DFT results

compound  space group  system  method  remark  substitution energy [eV]
MnZnTi2O6  R3  Al substituting for Zn, 1 in 4  r2SCAN+rVV10  -  -2.11
Pd₄Sc₅Si₆  C2/m  W-for-Sc substitution (12-fold site), 1-in-10 replacement  PET-OMat-S (machine-learned potential)  -  2.69
Ba₃OSi  Imma  H-for-O substitution, 1-in-6 replacement  OFR2  doubtful: it includes the strain energy of another functional's geometry  5.06
CeIrGe3  I4mm  Si substituting for Ge (4-fold site), 1 in 15  optPBE-vdW  doubtful: it includes the strain energy of another functional's geometry  -0.21